{"compound": "NH3 adsorbed on Si(111), with one F on each top Si atom", "system": "coverage 0.87 per nm², intact", "method": "ωB97M-V//r2SCAN+rVV10", "remark": "not checked against measurements; an idealized termination", "adsorption energy (negative if bound) [eV]": -0.42}
{"compound": "a-GaZnO (Ga:Zn = 1:2)", "system": "O atom (bonded to 1 Ga and 3 Zn; 3.80 Å from the defect) (the lower in coupling of 2 such) at interstitial H (charge +1; as a hydroxyl; nearest metals Ga at 2.4 Å, Zn at 2.5 Å, Zn at 2.5 Å, Zn at 2.6 Å and Zn at 2.8 Å)", "method": "LAK on r2SCAN geometries", "remark": "such values missed their lab check; a learned potential made the glass; includes a lasting rearrangement of the glass", "quadrupole coupling C_Q of ¹⁷O [MHz]": -2.22}
{"compound": "amorphous InGaZnO_x (In/Ga/Zn molar ratio 1/1/2)", "system": "O atom (bonded to 1 In, 1 Ga and 1 Zn; 2.86 Å from the defect) at interstitial H (charge +1; as a hydroxyl; nearest metals Zn at 2.3 Å, Zn at 2.5 Å, Ga at 2.5 Å, In at 2.9 Å and Ga at 3.0 Å)", "method": "LAK on r2SCAN geometries", "remark": "such values missed their lab check; a learned potential made the glass", "quadrupole coupling C_Q of ¹⁷O [MHz]": 5.28}
{"compound": "the gas-phase dissociation GeMeCl → GeMe + Cl", "method": "ωB97M-V//ωB97X-D3(BJ)", "remark": "not checked against measurements", "bond dissociation energy at 0 K [eV]": 4.17}
{"compound": "BN", "space_group": "F-43m", "system": "vacancy of B next to a vacancy of N, charge +2, spin 1, about C3v symmetry, nucleus: B with 4 N at 1.53 to 1.58 Å, 1.53 Å from the atom with the most spin, mean of 3 alike", "method": "HSE06", "remark": "in a test radical the isotropic part was over 25% off the all-electron value", "isotropic ¹¹B hyperfine coupling a [MHz]": -8.22, "axial ¹¹B hyperfine coupling b (A∥ = a + 2b) [MHz]": 1.12}
{"compound": "a-SiBCN (8 at.% H, Si28B24N54C8H10 supercell)", "system": "reaction B-N + NH3 → B-NH2 + H-N of one molecule with one B-N bond, for a typical B–N bond of 1.45 Å, with 2 N and 1 C neighbors on the attacked B and 1 B and 2 Si on the leaving N, whose other bonds make angles of 104° and 116° with this bond", "method": "transition-state theory on r2SCAN+rVV10", "remark": "not checked against measurements; the glass is a bond-switching model; other bonds change too; this glass's gap and easiest reactions may be those of defects; may be several orders of magnitude too high; the attacked bond doesn't fully break; no tunnelling or back reaction", "log10 of the rate per bond in s⁻¹ (in equilibrium with the gas at 1 bar, 25 °C)": -43.8}
{"compound": "elementary step BHF2* + * → BF2* + H* on W(110)", "method": "harmonic transition-state theory on r2SCAN+rVV10//rev-vdW-DF2", "remark": "the same calculation in rev-vdW-DF2 missed its lab check on barriers", "log10 of the forward rate constant in s⁻¹ (200 °C)": 11.5, "log10 of the forward rate constant in s⁻¹ (300 °C)": 11.9, "log10 of the forward rate constant in s⁻¹ (400 °C)": 12.2, "log10 of the backward rate constant in s⁻¹ (300 °C, per site at unit coverages)": 10.7, "log10 of the reaction probability per collision from the gas (300 °C)": 0.0}
{"compound": "Ga2O3 in the amorphous state", "system": "O atom (bonded to 4 Ga; 3.75 Å from the defect) at interstitial H (charge -1; as a hydroxyl; nearest metals Ga at 2.4 Å, Ga at 2.4 Å, Ga at 2.5 Å, Ga at 2.8 Å and Ga at 3.2 Å)", "method": "r2SCAN", "remark": "not checked against measurements; a learned potential made the glass; metals trap two of the electrons, and in HSE06 such forms are almost never as stable as charge +1; includes a lasting rearrangement of the glass; without the cell's charged background, about 0.2 eV higher per unit of positive charge; with the core hole its sign may differ", "initial-state O 1s binding-energy shift (relative to its element's mean in the defect-free film) [eV]": 0.05, "initial-state O 1s binding-energy shift (relative to the same atom without the defect) [eV]": -0.14}
{"compound": "amorphous TiO2 with 4.1 OH per nm²", "system": "reaction C4H9S* → C4H8 + S* + H* at a full inhibitor layer of butanethiol (bound by BuSH + OH* → C4H9S* + H2O; 2.7 per nm²), 1.46 nm² cell", "method": "transition-state theory on rev-vdW-DF2//r2SCAN+rVV10", "remark": "r2SCAN+rVV10 missed its lab check on layers' densities and losses; one patch of a glass that a learned potential made; other bonds change too; the loss may only thin the layer; with estimated vibrations", "log10 of the net rate per site in s⁻¹, ignoring competing reactions (150 °C)": -9.7, "log10 of the net rate per site in s⁻¹, ignoring competing reactions (250 °C)": -5.4, "log10 of the net rate per site in s⁻¹, ignoring competing reactions (350 °C)": -2.5, "log10 of the net rate per site in s⁻¹, ignoring competing reactions (450 °C)": -0.4}
{"compound": "gaseous Ga(OAc)3⁺", "system": "doublet, rearranged, cation of: tris(acetato)gallium", "method": "ωB97X-D3(BJ)", "zero-point energy [eV]": 4.208}
{"compound": "amorphous In-Zn oxide (In:Zn = 1:1)", "system": "In atom (bonded to 6 O; 3.31 Å from the defect) at interstitial H (charge +1; as a hydroxyl; nearest metals In at 2.5 Å, In at 2.6 Å, In at 2.9 Å, In at 3.2 Å and Zn at 3.2 Å)", "method": "r2SCAN", "remark": "not checked against measurements; a learned potential made the glass; includes a lasting rearrangement of the glass; without the cell's charged background, about 0.2 eV higher per unit of positive charge; with the core hole its sign may differ", "initial-state In 1s binding-energy shift (relative to its element's mean in the defect-free film) [eV]": -0.31, "initial-state In 1s binding-energy shift (relative to the same atom without the defect) [eV]": -0.12}
{"compound": "CH3N(CH2)CH2CH2N(CH3)CH3* → CH3N(CH)CH2CH2N(CH3)CH3* + H* on Al/Ni-terminated NiAl(110)", "method": "harmonic transition-state theory on rev-vdW-DF2", "remark": "this method missed its lab check on barriers", "log10 of the forward rate constant in s⁻¹ (200 °C)": 7.1, "log10 of the forward rate constant in s⁻¹ (300 °C)": 8.1, "log10 of the forward rate constant in s⁻¹ (400 °C)": 8.8, "log10 of the backward rate constant in s⁻¹ (300 °C, per site at unit coverages)": 8.4}
{"compound": "TaSi2 (tantalum disilicide)", "space_group": "P6_222, #180", "system": "Cu-for-Si substitution", "method": "LAK + defect scattering theory", "remark": "not checked against measurements", "residual resistivity in the dilute limit (averaged over directions) [μΩ cm per at.%]": 28.9}
{"compound": "wurtzite AlN containing 41.7 at.% erbium relative to total cations", "system": "no applied stress, one SQS realization with cell contents Al28Er20N48", "method": "r2SCAN+rVV10", "effective coordination number of Al": 3.9, "mean bond length of Al [Å]": 1.926, "effective coordination number of Er": 4.0, "mean bond length of Er [Å]": 2.212, "effective coordination number of N": 3.4, "mean bond length of N [Å]": 1.992}
{"compound": "β-Si3N4(0001) with 6.0 NH2 and 6.0 NH per nm², after replacing 6.0 NH2 per nm² by F", "system": "1.50 nm² supercell", "method": "r2SCAN+rVV10", "shift of the vacuum level from the unmodified surface (against the potential deep in the slab) [eV]": 2.04}
{"compound": "amorphous InGaZnO_x (In/Ga/Zn molar ratio 2/1/3)", "system": "O atom (bonded to 1 In and 3 Zn; 3.92 Å from the defect) at an O vacancy holding one H (charge -1; as H on metal; the missing O was bonded to 2 In and 2 Zn; nearest metals Zn at 1.9 Å, In at 1.9 Å, Zn at 2.3 Å, In at 2.6 Å and Zn at 3.7 Å)", "method": "r2SCAN", "remark": "such values missed their lab check; a learned potential made the glass; it may ionize in a larger cell; metals trap two of the electrons, and in HSE06 such forms are almost never as stable as charge +1", "quadrupole coupling C_Q of ¹⁷O [MHz]": -1.87, "field-gradient asymmetry η": 0.78}
{"compound": "aqueous cleavage of the Si-H bond of Si(SiH3)3-H (a cluster model of silicon) by two HF", "system": "1 M pre-complexed etchant, +3 explicit H2O, direct reaction, no adduct formed", "method": "B3LYP-D4/C-PCM", "remark": "this method missed its lab check", "Gibbs energy rise at 25 °C (between the two points that set ωB97M-V's barrier) [kJ/mol]": 117.4}
{"compound": "O vacancy in amorphous Ga–Zn–O with a cation ratio Ga:Zn of 1:5", "system": "150-atom supercell, sample 6, E_F at the CBM, referenced to ½O2", "method": "DD-PBE0", "remark": "a learned potential made the glass; not checked against measurements", "formation energy at the most stable site (charge 0) [eV]": 2.80}
{"compound": "bare Cu(111) slab", "system": "surface Cu atom (bonded to 9 Cu, and to N of the adsorbate; level with the adsorbate-free surface's top heavy atom; one of 3 alike) beside reacted NF3 (split into FN (on Cu) and 2 × F (on Cu)), surface concentration Γ = 1.14 nm⁻²", "method": "PBEsol ΔSCF on r2SCAN+rVV10 geometries", "remark": "its lab check passed, but had no case like this; other products may be lower", "core-level Cu 2p3/2 binding energy (from the Fermi level, calibrated to one measured line) [eV]": 932.73, "core-level Cu 2p3/2 binding-energy shift (relative to the substrate's own line) [eV]": -0.08}
{"compound": "breaking of the P-F bond on acid hydrolysis of the [PH(O)2-F]⁻ anion by H3O⁺ in water", "system": "1 M etchant, 3 more waters treated explicitly, associative channel", "method": "PBE0-D3(BJ)/SMD//B3LYP-D4", "remark": "this method missed its lab check; in ωB97M-V/SMD it lies below a neighboring minimum, so is no barrier from that side; probably too high, as the hydronium must stay beside the bond", "Gibbs energy of the second transition state relative to the separated reactants (H transfer, 25 °C) [kJ/mol]": 71.5}
{"compound": "gas-phase ion-pair formation e⁻ + GeH(OMe)3 → GeH(OMe)2⁻ + OCH3⁺ (rearranged) + e⁻", "method": "r2SCAN-D4//ωB97X-D3(BJ)", "remark": "not checked against measurements", "thermochemical threshold energy at 0 K [eV]": 9.01}
{"compound": "amorphous indium gallium zinc oxide (In:Ga:Zn = 2:1:1 in atomic ratio) with interstitial oxygen", "system": "at a site where it relaxes in charge state 0 to a peroxide ion, with O–In bonds of 2.25, 2.27 and 2.28 Å on one O and 2.15 and 2.59 Å on the other", "method": "DD-PBE0", "remark": "a learned potential made the glass; not checked against measurements, and a related check on crystals missed; a single hole may be bound too weakly; one site in one model; a lower form of another sort isn't counted", "transition level below conduction band (0/-1) [eV]": 1.40, "transition level below conduction band (-1/-2) [eV]": 1.85, "transition level above valence band (0/-1) [eV]": 1.93, "transition level above valence band (-1/-2) [eV]": 1.48}
{"compound": "gaseous AlCpCl2⁺", "system": "doublet, cation of: dichloro(cyclopentadienyl)aluminium", "method": "ωB97X-D3(BJ)", "zero-point energy [eV]": 2.356}
{"compound": "wz-AlN containing Mg and Zr at overall cation-site fractions of 12.5% and 12.5%, with both dopants limited to every other (0001) cation layer", "system": "Al36Mg6Zr6N48 cell at its equilibrium lattice parameters", "method": "r2SCAN", "longitudinal sound speed along c at open circuit [km/s]": 9.41}